Calculations on lithium hexafluoromolybdate(IV) (space group P312, No. 149) (-1.5% biaxial strain in the (0001) plane, other dimensions held) with r2SCAN yield a mean nearest-neighbor separation of 1.973 Å, a shortest center-to-vertex distance in the F coordination polyhedron of 1.963 Å and a distance from F to its farthest first-shell neighbor of 2.032 Å. Calculations on Ba3As2O8 (space group R-3m) (on the lattice of Ba3Nb2O8) with HSE06 yield a mean nearest-neighbor separation of 1.916 Å and a ⟨d⟩ from the As site to its 4 NNs of 1.707 Å. With r2SCAN, we obtain for Al1 In3 N3 Sb1 (space group Pm, No. 6) (on the lattice of Ga3AlN3Sb) a mean nearest-neighbor separation of 1.980 Å and an average In-site bond length (first coordination sphere) of 2.120 Å. Calculations on scheelite-type yttrium orthovanadate (+2.4% biaxial strain in the (100) plane, other dimensions held) with HSE06 yield a mean nearest-neighbor separation of 1.830 Å, a shortest center-to-vertex distance in the Y coordination polyhedron of 2.378 Å and a distance from Y to its farthest first-shell neighbor of 2.461 Å. With HSE06, we obtain for wurtzite BeO (space group P63mc) (+3.6% shear strain between [11-20] and [1-100]) a mean nearest-neighbor separation of 1.631 Å, a shortest center-to-vertex distance in the O coordination polyhedron of 1.631 Å and a distance from O to its farthest first-shell neighbor of 1.652 Å. Calculations on niobia (space group C2/m, No. 12) (+3% shear strain between [001] and [010]) with HSE06 yield a mean nearest-neighbor separation of 1.843 Å, a shortest center-to-vertex distance in the O coordination polyhedron of 1.805 Å and a distance from O to its farthest first-shell neighbor of 1.898 Å. With r²SCAN+rVV10, we obtain for beta-tin(II) selenide (+2% uniaxial strain along [001], other dimensions held) a mean nearest-neighbor separation of 2.700 Å, a shortest center-to-vertex distance in the Se coordination polyhedron of 2.700 Å and a distance from Se to its farthest first-shell neighbor of 3.036 Å. With rev-vdW-DF2, we obtain for PAt3 (space group R-3) (remark: doubtful: the cell may not be fully relaxed) a mean nearest-neighbor separation of 2.769 Å, a shortest center-to-vertex distance in the P coordination polyhedron of 2.769 Å and a distance from P to its farthest first-shell neighbor of 3.067 Å. Calculations on Cu2 Ta1 W3 (space group Cmmm, No. 65) (+3% uniaxial strain along [010], other dimensions held) with r2SCAN yield a mean nearest-neighbor separation of 2.661 Å, a shortest center-to-vertex distance in the Cu coordination polyhedron of 2.633 Å and a distance from Cu to its farthest first-shell neighbor of 3.255 Å. Calculations on F3 Sr1 Tl1 (space group Pm$\bar{3}$m, No. 221) (on the lattice of TlYbF3) with HSE06 (remark: doubtful: two programs disagree under PBEsol) yield a mean nearest-neighbor separation of 2.385 Å and a ⟨d⟩ from the Sr site to its 6 NNs of 2.202 Å. Calculations on Co3 Cu3 Fe2 (space group P$\bar{4}$m2, No. 115) (+2% uniaxial strain along [110], other dimensions held) with PBEsol yield a mean nearest-neighbor separation of 2.478 Å, a shortest center-to-vertex distance in the Fe coordination polyhedron of 2.462 Å and a distance from Fe to its farthest first-shell neighbor of 2.565 Å. With r2SCAN, we obtain for Mo2 Ru3 (space group P3m1, No. 156) (+1.5% uniaxial strain along [0001], other dimensions held) a mean nearest-neighbor separation of 2.703 Å, a shortest center-to-vertex distance in the Mo coordination polyhedron of 2.698 Å and a distance from Mo to its farthest first-shell neighbor of 2.987 Å. Calculations on RbF5 (space group I41/amd) (on the lattice of KF5) with r2SCAN yield a mean nearest-neighbor separation of 1.881 Å and a ⟨d⟩ from the Rb site to its 12 NNs of 2.898 Å. With PBEsol, we obtain for Ge3 Nb2 Si1 V6 (space group C2, No. 5) (on the lattice of Hf2V6SiGe3) a mean nearest-neighbor separation of 2.530 Å and a ⟨d⟩ from the Nb site to its 15 NNs of 2.948 Å. Calculations on Fe3 Mn4 Pt1 (space group Fmmm, No. 69) (on the lattice of Mn4Fe3Ni) with PBEsol yield a mean nearest-neighbor separation of 2.397 Å and a ⟨d⟩ from the Pt site to its 8 NNs of 2.410 Å. Calculations on 2H-tungsten telluride (space group P6$_{3}$/mmc, No. 194) (+1.5% uniaxial strain along [11-20], other dimensions held) with r²SCAN+rVV10 yield a mean nearest-neighbor separation of 2.725 Å, a shortest center-to-vertex distance in the Te coordination polyhedron of 2.725 Å and a distance from Te to its farthest first-shell neighbor of 2.735 Å.